Simulation summary

Task: estimate the r2SCAN result for Ca3Al2Si3O12 garnet.
Answer: density 3.60 g/cm³, energy above competing phases -28 meV/atom and cohesive energy 6.39 eV/atom
In the lab, it shows a density of 3.6 g/cm³ (grossular garnet, from unit cell).

Q: What does r2SCAN+U give for CaMg14FeSi8O32 in P-1?
A: The density is 3.30 g/cm³ and the energy above competing phases is 17 meV/atom.

Q: What does r2SCAN+rVV10 give for orthorhombic silicon ditelluride (SiTe2) in Fdd2?
A: The density is 4.43 g/cm³, the energy above competing phases is 24 meV/atom and the cohesive energy is 3.33 eV/atom.
Experiment gives SiTe2 (phase not stated) a density of 4.39 g/cm³.

Task: estimate the r2SCAN result for PbGe7O16 in Immm.
Answer: density 6.81 g/cm³, energy above competing phases 61 meV/atom and cohesive energy 4.80 eV/atom

Task: estimate the r2SCAN+rVV10 result for B6P in R-3m.
Answer: density 2.61 g/cm³, energy above competing phases -184 meV/atom and cohesive energy 6.23 eV/atom
Experiment gives it a density of 2.599 g/cm³ (boron carbide type, 300 K, pycnometric).

Task: estimate the r2SCAN result for trigonal Ho1 Li3 P2 in P-3m1.
Answer: density 4.32 g/cm³ and energy above competing phases -1 meV/atom

Q: What does PBEsol give for tetragonal Ga1 V7 in I4/mmm?
A: The density is 6.74 g/cm³, the energy above competing phases is 63 meV/atom and the states at Fermi level is 1.55 per eV per atom.

Q: What does r2SCAN give for BaBiO2(NO3) in Cm?
A: The density is 5.49 g/cm³, the energy above competing phases is -20 meV/atom and the cohesive energy is 4.40 eV/atom.

Task: estimate the r2SCAN result for ZrGe in Cmcm (no spin).
Answer: density 7.25 g/cm³, cohesive energy 5.65 eV/atom and states at Fermi level 0.293 per eV per atom

Q: What does r2SCAN give for monoclinic Cu2 S8 Tl2 Zr3 in C2/m?
A: The density is 5.21 g/cm³, the energy above competing phases is -7 meV/atom and the cohesive energy is 4.82 eV/atom.

Q: What does vdW-DF-cx give for monoclinic Hf8 Se32 Sn1 Te7 in C2/m?
A: The density is 6.63 g/cm³ and the energy above competing phases is 49 meV/atom.

Q: What does r2SCAN+U give for monoclinic O9 Ti1 V3 in C2/m?
A: The density is 3.71 g/cm³ and the energy above competing phases is 26 meV/atom.

Task: estimate the r2SCAN result for Ho2HgO4 in C2/m.
Answer: density 9.08 g/cm³ and energy above competing phases -17 meV/atom

Task: estimate the r2SCAN+rVV10 result for Sn2Te5 in P1.
Answer: density 6.19 g/cm³, energy above competing phases 105 meV/atom, cohesive energy 2.84 eV/atom and states at Fermi level 0.37 per eV per atom

Task: estimate the r2SCAN+rVV10 result for antiperovskite Ca3SnO in Pm-3m.
Answer: density 3.83 g/cm³, energy above competing phases -68 meV/atom and cohesive energy 4.44 eV/atom

Q: What does r2SCAN+rVV10 give for orthorhombic rubidium lead trichloride (RbPbCl3) in Pnma?
A: The density is 4.39 g/cm³, the energy above competing phases is 18 meV/atom and the cohesive energy is 3.37 eV/atom.

Q: What does r2SCAN+rVV10 give for KCaPt6B2 in P6/mmm?
A: The density is 13.78 g/cm³, the energy above competing phases is 5 meV/atom, the cohesive energy is 5.82 eV/atom and the states at Fermi level is 0.25 per eV per atom.

Task: estimate the r2SCAN result for orthorhombic Ir2 P1 Y1 in Pnma.
Answer: density 12.81 g/cm³, energy above competing phases 177 meV/atom, cohesive energy 6.36 eV/atom and states at Fermi level 0.71 per eV per atom

Task: estimate the r2SCAN result for cubic Si1 W1 in P213.
Answer: density 12.26 g/cm³, energy above competing phases 78 meV/atom, cohesive energy 6.48 eV/atom and states at Fermi level 0.52 per eV per atom

Q: What does r2SCAN+rVV10 give for orthorhombic As1 In1 Se1 in Pbam?
A: The density is 5.51 g/cm³, the energy above competing phases is 21 meV/atom and the cohesive energy is 3.24 eV/atom.

Q: What does r2SCAN give for orthorhombic Al1 Sr2 Zn1 in Amm2?
A: The density is 3.43 g/cm³, the energy above competing phases is 31 meV/atom, the cohesive energy is 2.36 eV/atom and the states at Fermi level is 0.73 per eV per atom.

Task: estimate the r2SCAN+rVV10 result for rhombohedral Cs1 Pt2 Te3 in R-3m.
Answer: density 7.72 g/cm³, energy above competing phases -35 meV/atom and cohesive energy 4.10 eV/atom

Task: estimate the r2SCAN+rVV10 result for phenacite-type LiZnAsO4.
Answer: density 3.99 g/cm³, energy above competing phases -18 meV/atom and cohesive energy 4.33 eV/atom

Q: What does r2SCAN+rVV10 give for rhombohedral Al1 Ge1 Se1 in R-3m?
A: The density is 4.08 g/cm³, the energy above competing phases is 12 meV/atom and the cohesive energy is 4.08 eV/atom.

Q: What does r2SCAN+U+rVV10 give for orthorhombic Mo1 O4 Sr2 in Cmce?
A: The density is 5.55 g/cm³ and the energy above competing phases is -4 meV/atom.

Q: What does r2SCAN give for YHfSn in P4/nmm?
A: The density is 8.28 g/cm³, the energy above competing phases is 17 meV/atom, the cohesive energy is 5.21 eV/atom and the states at Fermi level is 0.57 per eV per atom.

Q: What does r2SCAN give for platinum (Pt)?
A: The density is 21.18 g/cm³, the cohesive energy is 5.68 eV/atom and the states at Fermi level is 1.916 per eV per atom.
Experiment gives it a density of 21.45 g/cm³ (native platinum) and a cohesive energy of 564 kJ/mol (fcc, 0 K).

Q: What does r2SCAN give for triclinic C16 Lu7 Nb8 Sr1 in P-1?
A: The density is 9.13 g/cm³, the energy above competing phases is 104 meV/atom, the cohesive energy is 6.96 eV/atom and the states at Fermi level is 0.16 per eV per atom.

Task: estimate the r2SCAN result for orthorhombic Au16 Pd40 Si1 Ta8 in Pmmm (spin polarization neglected).
Answer: density 14.30 g/cm³, cohesive energy 4.71 eV/atom and states at Fermi level 0.431 per eV per atom

Task: estimate the HSE06 result for triclinic Ag16 Ge7 O24 Ti1 in P1.
Answer: density 6.25 g/cm³ and energy above competing phases 16 meV/atom

Q: What does r2SCAN give for AgZn2AlTe4 in I-42m?
A: The density is 5.43 g/cm³, the energy above competing phases is 5 meV/atom and the cohesive energy is 2.81 eV/atom.

Task: estimate the r2SCAN+rVV10 result for Cu2SnTe3 in Imm2.
Answer: density 6.16 g/cm³, energy above competing phases 18 meV/atom and cohesive energy 3.36 eV/atom
In experiments on Cu2SnTe3 (cubic, F-43m), the density is 6.29 g/cm³ (X-ray density from lattice parameters).